DFT results

| Formula | Symmetry | System | Theory | Remark | Result |
|---|---|---|---|---|---|
| •Ga≡N3 defect near the SiO2/GaN(1-100) interface | - | 0.7 Å into the GaN from interface 1, total charge 0, reaction: Ga• + H2 → Ga-H + H | LC-ωPBE | one path at one site in one model; the end was held apart, and is no minimum; a doubtful saddle; no saddle lies above both ends; not checked against measurements | reverse barrier 0.00 eV |
| Mo | Im-3m | Be on Mo's site at the top of the slip by 1/2[11-1] on (112) | DFT-r2SCAN | not checked against measurements | segregation energy at the site closest to the fault plane (negative = bound) -0.759 eV |